Simulation summary

formula & theory & remark & result & measured \\
\hline
Cu(001) on Mg2SiO4(100) (olivine structure) & r2SCAN+rVV10 with HSE06 band edges & - & Φ$_{Bn}$ 3.22 eV & - \\
NbN/ZnSe(110) Schottky contact & r2SCAN with HSE06 band edges & this method failed a lab check: a barrier's change between two contacts on one III–V crystal; this method failed a lab check: a barrier's change between two nitrides or other such compounds on Si or Ge & Φ$_{Bn}$ 1.18 eV; Φ$_{Bp}$ 1.11 eV & - \\
TiIr/Ge(100) Schottky contact & r2SCAN with HSE06 band edges & this method failed its lab check & Φ$_{Bn}$ 0.46 eV; Φ$_{Bp}$ 0.19 eV & - \\
Ga$_2$AsP/a-Hf$_{0.7}$Ga$_{0.3}$O$_{1.85}$ interface & r2SCAN with hybrid band edges & a learned potential made the glass; this method failed its lab check & band offset CBM(Hf$_{0.7}$Ga$_{0.3}$O$_{1.85}$) − CBM(Ga$_2$AsP) 1.272 eV; band offset VBM(Ga$_2$AsP) − VBM(Hf$_{0.7}$Ga$_{0.3}$O$_{1.85}$) 2.881 eV & - \\
orthorhombic HfSi$_2$(021) contact to rhombohedral RbSmS$_2$(0001) & r2SCAN+rVV10 with HSE06 band edges & this method failed a lab check: a barrier's change between two metals on one substrate; 4f levels left out & Φ$_{Bn}$ 2.84 eV; Φ$_{Bp}$ 0.25 eV & - \\
WGe$_2$/GaN(000$\bar{1}$) Schottky contact & r2SCAN with HSE06 band edges & this method failed its lab check & Φ$_{Bn}$ 0.47 eV; Φ$_{Bp}$ 2.68 eV & - \\
Ru$_2$Si/Si(111) Schottky contact, with Ag segregation & r2SCAN with HSE06 band edges & this method failed its lab check & Φ$_{Bn}$ 0.62 eV; Φ$_{Bp}$ 0.50 eV & - \\
Sc5Sn3 on 4H-SiC(000-1) & r2SCAN with HSE06 band edges & this method failed its lab check & Φ$_{Bn}$ 1.04 eV; Φ$_{Bp}$ 2.09 eV & - \\
4H-SiC/a-Hf$_{0.9}$Y$_{0.1}$O$_{1.67}$N$_{0.19}$ interface & r2SCAN with hybrid band edges & a learned potential made the glass; this method failed a lab check: barrier for electrons & band offset CBM(Hf$_{0.9}$Y$_{0.1}$O$_{1.67}$N$_{0.19}$) − CBM(4H-SiC) 0.719 eV & - \\
hexagonal Hf$_2$S(0001) contact to chalcopyrite-type CuPN$_2$(100) & r2SCAN+rVV10 with HSE06 band edges & this method failed a lab check: a barrier's change between two metals on one substrate & Φ$_{Bn}$ 1.59 eV; Φ$_{Bp}$ 1.70 eV & - \\
RhSi/BeTe(001) Schottky contact & r2SCAN with HSE06 band edges & this method failed a lab check: a barrier's change between two contacts on one III–V crystal; this method failed a lab check: a barrier's change between two nitrides or other such compounds on Si or Ge & Φ$_{Bn}$ 2.17 eV; Φ$_{Bp}$ 0.24 eV & - \\
La on Si(110) & r2SCAN with HSE06 band edges & - & Φ$_{Bn}$ 0.42 eV; Φ$_{Bp}$ 0.70 eV & La on Si: Schottky barrier for electrons = 0.4 eV (n-type), Schottky barrier for holes = 0.7 eV (p-type) \\
film of Bi(0001) on WO$_3$(010) & r2SCAN+rVV10 with HSE06 band edges & - & Φ$_{Bn}$ 0.26 eV & - \\
4H-SiC/a-Sc$_{0.8}$Zr$_{0.2}$O$_{0.97}$N$_{0.42}$ interface & r2SCAN with hybrid band edges & a learned potential made the glass; this method failed a lab check: barrier for electrons & band offset CBM(Sc$_{0.8}$Zr$_{0.2}$O$_{0.97}$N$_{0.42}$) − CBM(4H-SiC) -0.206 eV & - \\
film of Na(110) on GaN(10$\bar{1}$0) & r2SCAN+rVV10 with HSE06 band edges & - & Φ$_{Bn}$ 0.98 eV & - \\
Pm-3m PdCu3(110) on Fm-3m NaI(110) & r2SCAN+rVV10 with HSE06 band edges & this method failed a lab check: a barrier's change between two metals on one substrate & Φ$_{Bn}$ 1.90 eV; Φ$_{Bp}$ 2.57 eV & - \\